First-principles data

## YNi₂Ge₂ (I4/mmm), wavelength: 633, thickness: 10
r²SCAN results
C*: 1
solar absorptivity of a planar surface: 45 %
luminous transmittance T_lum at a film thickness of 10 nm: 40 %
energy width of the hyperbolic regime: 0.00 eV